Calculated properties

formula & space group & case & functional & remark & result \\
\hline
rutile SnO2 & P42/mnm & Zr on Sn's site, neutral & DFT-PBEsol & - & separation between the zirconium atom and each of its 2 nearest oxygen atoms 2.09 angstrom; force constant k of the Zr–O stretch (2 nearest O atoms) 5.4 eV/Å²; 3rd to 6th shortest Zr–O interatomic distance 2.09 angstrom; Zr–O bond-stretching force constant k (3rd–6th closest O atoms) 6.0 eV/Å² \\
monoclinic ZrO2 & P21/c & - & DFT-PBEsol & - & 7th shortest Zr–O interatomic distance 2.25 angstrom; spring constant along the line from zirconium to the 7th closest oxygen atom 0.0 eV/Å² \\
indium gallium zinc oxide & R3m & zirconium-on-zinc substitution, ordered model, charge +2 & DFT-HSE06 & its small supercell probably lowers the symmetry & separation between the zirconium atom and each of its 3 nearest oxygen atoms 1.98 angstrom; force constant k of the Zr–O stretch (3 nearest O atoms) 14.7 eV/Å²; 4th shortest Zr–O interatomic distance 2.00 angstrom; spring constant along the line from zirconium to the 4th closest oxygen atom 12.5 eV/Å²; 5th shortest Zr–O interatomic distance 2.33 angstrom; spring constant along the line from zirconium to the 5th closest oxygen atom 0.9 eV/Å² \\
magnesium oxide & - & zirconium-on-magnesium substitution, charge +2 & DFT-HSE06 & - & separation between the zirconium atom and each of its 6 nearest oxygen atoms 2.08 angstrom; force constant k of the Zr–O stretch (6 nearest O atoms) 6.8 eV/Å² \\